Computed values

crystal & case & functional & remark & result \\
\hline
dimerized Si(100) (2×1) with a monolayer of H, one on each dimer atom & S atom (bonded to 2 Si of the surface) of adsorbed atomic S, coverage 0.85 × 10¹⁴ cm⁻² & PBEsol ΔSCF on r2SCAN+rVV10 geometries & not checked against measurements; a bond of the surface opens & S 2p3/2 XPS peak shift in binding energy, referenced to S with 2 bonded H neighbours in H$_{2}$S vapour -3.60 eV \\
interstitial H$_{2}$ molecule in a-GaZnO with Ga:Zn = 1:2 & - & HSE06 (relaxed in HSE06) & a learned potential made the glass; not checked against measurements & standard deviation across sites next to voids of the minimum single-hop activation energy for H$_{2}$ → M–H + OH (q = 0) 0.20 eV; H$_{2}$ migration barrier standard deviation (lowest single hop per site, over sites next to voids, defect charge 0) 0.32 eV \\
amorphous oxide with a metal composition of In:Ga:Zn = 3:1:1 & O atom (bonded to 1 In and 2 Zn; to 2 In and 2 Zn without the defect; 2.84 Å from the defect) at an O vacancy holding one H (charge +1; as H on metal; the missing O was bonded to 1 In and 3 Zn; nearest metals Zn at 2.0 Å, Zn at 2.1 Å, Zn at 2.4 Å, In at 2.5 Å and In at 3.0 Å) & r²SCAN & such values missed their lab check; a learned potential made the glass; the sign means little, as η is near 1 & C_Q(¹⁷O) -2.80 MHz; electric field gradient asymmetry parameter 0.94 \\
gas-phase dissociation Ga(dmae) → Ga + dmae & dmae: 2-dimethylaminoethoxo & CCSD(T)//ωB97X-D3(BJ) & not checked against measurements & bond cleavage energy at 0 K 4.56 eV \\
Ru(0001) with no preadsorbed species & band of the Al-Cl stretch of Cl bonded to Al (one mode per cell) at the reacting site after the step AlCl3 → AlCl2* + Cl*, computational cell 1.0 nm² in area & r2SCAN+rVV10 & not checked against measurements; the product may have lower forms & absolute IR intensity A per cell (E-field perpendicular to the surface) 56 km/mol \\
rearranged bare monoclinic HfO$_{2}$(001) after adsorption of 17.1 HF/nm² & periodic surface cell, 1.05 nm² in area & HSE06//r2SCAN+rVV10 & a rebuilt layer, which a real surface needn't reach & highest occupied energy level in the top half of the slab with respect to vacuum -7.92 eV; LUMO energy of the top half of the slab with respect to the vacuum level -1.71 eV \\
p(2×2)-O/Ir(111) (0.25 ML, fcc hollow) & O atom (bonded to H and C, and to Ir of the surface) of intact adsorbed hexafluoroacetylacetone (enol), coverage 0.98 × 10¹⁴ cm⁻² & PBEsol ΔSCF on r2SCAN+rVV10 geometries & its lab check passed, but had no case like this; a bond of the surface opens & O 1s core-level binding energy (CLBE, Fermi-level reference, aligned to one measured peak) 532.70 eV \\
gas-phase dissociation HfF(NMe2) → HfF + NMe2 & - & CCSD(T)//ωB97X-D3(BJ) & not checked against measurements & bond cleavage energy at 0 K 3.99 eV \\
rock salt MgO & Li-vacancy pair ($\mathrm{Li_{Mg}}$–$\mathrm{V_{Mg}}$), most stable geometry for each charge state & HSE & the supercell may bias an open shell's anisotropy; a charge isn't stable at this strain; not checked against measurements & defect level (0/-1) above E$_{v}$ with +2% biaxial strain in the (001) plane, in the energetically preferred orientation 1.350 eV \\
porous OSG (SiCOH) network of composition Si$_{27}$C$_{18}$O$_{45}$H$_{54}$ with three Si atoms for every two methyl groups & reaction Si-O + NH3 → Si-NH2 + H-O of one molecule with one Si-O bond, for one representative 1.62 Å Si–O bond, attacked Si coordinated by 3 O and 1 C, leaving O by 2 Si, Si–O–Si angle 152° & r2SCAN on r2SCAN+rVV10 geometries & the same calculation in r2SCAN+rVV10 missed its lab check on reaction energies; the glass is a bond-switching model & energy of reaction from the separated gas molecule and glass, negative when energetically favored 0.78 eV \\
gaseous CF3COF & name: trifluoroacetyl fluoride & ωB97M-V//ωB97X-D3(BJ) & - & weight of C-centered 2p orbitals in the relaxed anion's excess-electron orbital 40 %; weight of O-centered 2p orbitals in the relaxed anion's excess-electron orbital 32 %; weight of F-centered 2p orbitals in the relaxed anion's excess-electron orbital 10 %; weight of C-centered 2s orbitals in the relaxed anion's excess-electron orbital 9 %; fraction of the relaxed anion's excess-electron orbital outside the occupied free-atom shells 8 %; r$_{rms}$ of the extra electron's orbital in the relaxed anion 1.5 Å \\
gas-phase reaction CHICO → CHCO + I & - & PBE0-D3(BJ) & - & Δ$_{r}$H(298 K) 227.4 kJ mol⁻¹; reaction entropy change, ΔS$_{r}$, at 298 K and 1 bar 124 J/(mol K) \\